DFT (r2SCAN) run on Fe3Pt (0001) (P6_3/mmc), 19.2 Å thick film finished: WF = 5.03 eV
HISS run on RhSb, (001) film, about 10 Å thick, with bismuth in place of the outermost antimony (remark: doubtful) finished: WF = 4.49 eV
DFT-PBEsol run on Fe7Ni2 (0001) (P-3m1), 7.3 Å thick film finished: WF = 4.14 eV
r2SCAN+rVV10+SOC run on Rh5Cu (110) (P4/mmm), 7.6 Å thick film finished: WF = 5.13 eV
hybrid DFT (HSE06) run on Cu7In6 (R-3m), (10-11) surface, 8.9 Å film finished: WF = 4.19 eV
DFT (r2SCAN) run on Mg4Cu2Zn (0001) (R-3m), 7.0 Å thick film finished: WF = 3.40 eV
HSE12s run on TiAgIn, (11-20) film, about 9 Å thick, with mercury in place of the outermost silver finished: WF = 4.51 eV
DFT (r2SCAN) run on Hf3Ti2In3 (11-20) (P6_3/mcm), 8.2 Å thick film finished: WF = 4.52 eV
hybrid DFT (HSE06) run on MoNiP (Pnma), (001) surface, 10.4 Å film finished: WF = 4.02 eV
MS-PBEl run on MgIr4, (110) film, t_film ≈ 13 Å, surface ∥ parent {210}_cubic, outermost Ir → Pt finished: WF = 5.16 eV
vdW-DF3-opt2 run on MgRhCoSi (110) (F-43m), 4.1 Å thick film finished: WF = 4.34 eV
r2SCAN+rVV10 run on Al8Si (I4/mmm), (101) surface, 7.2 Å film finished: WF = 4.30 eV
optPBE-vdW run on Lu2Ni2In (100) (P4/mbm), 3.6 Å thick film (remark: doubtful) finished: WF = 3.17 eV
r2SCAN-L run on Ti2RhS4 (110) (C2/m), 9.7 Å thick film finished: WF = 4.89 eV
r2SCAN+SOC run on BaAgZn2 (11-20) (R-3m), 9.0 Å thick film finished: WF = 2.84 eV
BEEF-vdW run on LuCuAl (P-62m), (10-10) surface, 18.1 Å film finished: WF = 3.60 eV
DFT-PBEsol run on Ru3B (110) (Cmcm), 8.0 Å thick film finished: WF = 4.53 eV
hybrid DFT (HSE06) run on ordered Ba0.5Sr1.5Zn (110) (P4mm), 5.5 Å thick film finished: WF = 2.61 eV
TM run on AgCuS6 (C2/m), sheet, 1L nanosheet finished: WF = 5.03 eV
MGGAC run on USb (110) (Pm-3m), 10.4 Å thick film finished: WF = 4.19 eV
DFT (r2SCAN) run on TaRh (P4/nmm), (001) surface, 6.0 Å film finished: WF = 4.09 eV
HISS run on Ni6SiS2 (100) (I4mm), 5.2 Å thick film finished: WF = 5.00 eV
r2SCAN+SOC run on Zr3SiN (100) (Cmcm), 3.4 Å thick film finished: WF = 3.18 eV
r2SCAN+rVV10 run on Sc2NiAs (010) (Amm2), 3.7 Å thick film finished: WF = 3.42 eV
DFT-PBEsol run on CoPdSb2 (10-10) (P-3m1), 6.8 Å thick film finished: WF = 4.60 eV
DFT (LDA) run on NiTa2S6, neutral missing S atom (next to 1 Ni) in a sheet, 27 atoms per supercell finished: WF = 5.58 eV
DFT (r2SCAN) run on CaMgAuIn (Cmc21), (010) surface, 15.6 Å film finished: WF = 2.79 eV
DFT-PBEsol run on AuCu2In4, (100) film, thickness ≈ 11 Å, indices referred to the ordered cell, Ag substituted for the outermost In finished: WF = 4.18 eV
HSE12s run on SrCaAu2Zn2 (P-3m1), (11-20) surface, 9.0 Å film finished: WF = 3.15 eV
DFT-PBEsol run on Ti5TaRu6 (Immm), (001) surface, 19.5 Å film finished: WF = 4.54 eV
hybrid DFT (HSE06) run on BaPt2GeBi (P21/m), (100) surface, 9.5 Å film finished: WF = 3.46 eV
HISS run on Ta5Pt (100) (C2/m), 19.3 Å thick film finished: WF = 4.21 eV